Computed values

monoclinic HfO₂ (space group P2₁/c, no. 14), complex of F at an interstitial site and H at an interstitial site (Fᵢ–Hᵢ), charge -1, spin 1/2, about C1 symmetry, nucleus: H with 1 O at 0.97 Å and 1 Hf at 2.42 Å, part of the defect, 2.42 Å from the atom with the most spin; DD-PBE0 on HSE06 geometries (remark: this charge is never the stable one); ¹H Fermi contact coupling: 10.6 MHz; ¹H anisotropic hyperfine constant b (A∥ = a + 2b): 1.94 MHz; net spin within the atom's Voronoi cell: 0.013 electrons
4H-SiC (space group P6₃mc, no. 186), complex of H at an interstitial site and O at an interstitial site (Hᵢ–Oᵢ), 4H polytype, charge 0, spin 1/2, about C1 symmetry, nucleus: H with 1 C at 1.09 Å, part of the defect, 2.24 Å from the atom with the most spin; DD-PBE0 on HSE06 geometries (remark: this charge is never the stable one); ¹H Fermi contact coupling: -1.03 MHz; ¹H anisotropic hyperfine constant b (A∥ = a + 2b): 1.50 MHz; net spin within the atom's Voronoi cell: 0.011 electrons